Simulation summary

a free-standing (-101) film of 8 cation layers cut from monoclinic (P21/c) ZrO2, at -1.5% biaxial strain, bare; HSE06 on r2SCAN+rVV10 geometries (remark: not checked against measurements; the k-mesh can miss a band edge); ionization energy averaged over both surfaces: 7.30 eV; Eea averaged over the two sides: 2.15 eV; computed energy gap (counting any surface states): 5.15 eV
slab model of the orthorhombic Pca21 HfO2 (101) surface (free-standing, 8 cation layers), polar axis: c, adsorbed HF: 3 per face, cell area: 36 Å²; r2SCAN+rVV10 (remark: not checked against measurements; it may have no barrier to the lower form; sensitive to the arrangement of H; only metastable; the k-mesh can miss a band edge); IP of the P+ surface: 6.10 eV; ionisation energy at the polarisation's negative face: 8.16 eV; electron affinity (EA) on the face with positive polarisation charge: 2.26 eV; P− surface electron affinity: 4.32 eV; computed energy gap (counting any surface states): 3.84 eV
a free-standing (010) film of 5 cation layers cut from non-polar orthorhombic (Pbcn) Hf0.5Zr0.5O2, indexed on a 4.9 × 5.7 × 5.2 Å cell, Hf and Zr in alternate planes, bare; r2SCAN+rVV10 (remark: not checked against measurements; the k-mesh can miss a band edge); ionisation potential referenced to the higher of the two faces' vacuum levels: 7.25 eV; ionization energy of the surface with the lower vacuum level: 7.02 eV; electron affinity χ on the side with the higher vacuum level: 3.03 eV; electron affinity χ at the face with the lower vacuum level: 2.80 eV; computed energy gap (counting any surface states): 4.23 eV